Simulation summary

| formula | case | functional | remark | result |
|---|---|---|---|---|
| H-containing N_Si complex near the SiO₂/Si(001) interface (model no. 3) | 0.8 angstroms inside the SiO₂ (amorphous) from interface 1 | r²SCAN | one site in one model; one charge is only metastable; the passivant doesn't stay bonded at the defect; its rebonding leaves an atom further out short of a bond; its depth differs with its charge; the same calculation in HSE06 missed its lab check | energy of the -1/-2 charge transition level above the valence-band maximum of silicon 1.98 eV |
| N vacancy close to the Si(001)/Si₃N₄ interface | 0.3 angstroms inside the Si₃N₄ (amorphous) from interface 1 | HSE | one site in one model; one charge is only metastable; the defect moves or rebonds away from this site; this method missed its lab check | energy of the +1/-1 charge transition level above the valence-band maximum of silicon 2.20 eV |
| Si vacancy with 2 added H atoms near the Si₄O₅N₂/Si(001) interface | 3.4 Å from interface 1 on the Si side | r²SCAN | one site in one model; the same calculation in HSE06 missed its lab check | energy of the 0/-1 charge transition level above the valence-band maximum of silicon 0.64 eV |
| Si vacancy near the interface of HfO₂/SiO₂ on (110)-oriented Si | 0.8 Å into the Si from interface 1, the upper (110) face of Si against SiO2, at a site bonded to 1 O + 3 Si | HISS | one site in one model; one charge is only metastable; includes a wider rearrangement of the stack; the same calculation in HSE06 missed its lab check | energy of the +2/+1 charge transition level above the valence-band maximum of silicon -0.05 eV |